Formula  Space group  System  Functional  Result
rhombohedral Hf2ZnN  R-3m, rhombohedral  -  optB86b-vdW  D(E) averaged from about 0.2 eV below to about 0.2 eV above EF 0.418 states/eV per atom; average electron speed at the Fermi level 4.352 10⁵ m/s
tetragonal Ti2Pt2Ni2InAl  P-4m2, tetragonal  under uniaxial strain of +1% in the [001] direction  OFR2  D(E) averaged from about 0.2 eV below to about 0.2 eV above EF 0.801 states/eV per atom
TaRu2Al3  P4mm  -  MS-B86bl  D(E) averaged from about 0.2 eV below to about 0.2 eV above EF 0.342 states/eV per atom
tetragonal BaCuGaGe2  I-4m2, tetragonal  at the lattice parameters of BaAgGaGe2  AM05  D(E) averaged from about 0.2 eV below to about 0.2 eV above EF 0.337 states/eV per atom
La2Ag3AuSi4  C222  at 3 GPa  BEEF-vdW  D(E) averaged from about 0.2 eV below to about 0.2 eV above EF 0.260 states/eV per atom
TaAgZn2  P4mm  on the lattice of TaCuZn2  DFT (r2SCAN)  D(E) averaged from about 0.2 eV below to about 0.2 eV above EF 0.278 states/eV per atom; average electron speed at the Fermi level 7.750 10⁵ m/s; intraband plasma frequency ωp (isotropic average) 5.779 eV; intraband plasma frequency ωp (E ∥ ab) 6.261 eV; unscreened plasma frequency along c 4.667 eV; (ρλ)_avg over directions 12.34 10⁻¹⁶ Ω m²
rhombohedral CoPdGe4  R-3m, rhombohedral  biaxially strained by -2% in the (0001) plane  r2SCAN+rVV10  D(E) averaged from about 0.2 eV below to about 0.2 eV above EF 0.304 states/eV per atom; direction-averaged in-plane stress σip (positive for tension) -0.478 GPa
tetragonal ZrTaNb  I4mm, tetragonal  -  DFT-PBEsol  D(E) averaged from about 0.2 eV below to about 0.2 eV above EF 1.403 states/eV per atom; average electron speed at the Fermi level 3.492 10⁵ m/s; polycrystalline shear modulus in the Voigt-Reuss-Hill approximation 44.36 GPa; VRH Young's modulus 120.5 GPa; elastic modulus C11 222.8 GPa; elastic modulus C12 106.5 GPa
YCu6Sb  P4/mmm  -  DFT-PBEsol  D(E) averaged from about 0.2 eV below to about 0.2 eV above EF 0.499 states/eV per atom
orthorhombic InZn  Pmmn, orthorhombic  at the lattice parameters of InSn  SG4  D(E) averaged from about 0.2 eV below to about 0.2 eV above EF 0.442 states/eV per atom; average electron speed at the Fermi level 10.92 10⁵ m/s
ZrTiTe6  Pm  -  r2SCAN+rVV10  D(E) averaged from about 0.2 eV below to about 0.2 eV above EF 0.242 states/eV per atom
tetragonal Ti2MoAu  P4/mmm, tetragonal  -  AM05  D(E) averaged from about 0.2 eV below to about 0.2 eV above EF 0.847 states/eV per atom; average electron speed at the Fermi level 3.304 10⁵ m/s